- HfCoNiSi2 (#119), (100) in-plane biaxial strain of +0.75%: DFT (PBEsol) magnetic moment 0.08 μ_B/atom
- BaFe2TiO6 (#146), uniaxially strained by -1% along [0001]: SCAN (remark: doubtful) electron effective mass m* 5.31 m₀
- WCrSi4 (#65): r2SCAN meta-GGA density of electronic states g(E) within roughly 0.2 eV on either side of the Fermi level 0.075 states/eV per atom
- W2NbCN2 (#8), Cm-type order, 67% pairs of dissimilar atoms: rev-vdW-DF2 (remark: doubtful: it includes the strain energy of another functional's geometry) ΔE vs. Pm order 10.41 meV per atom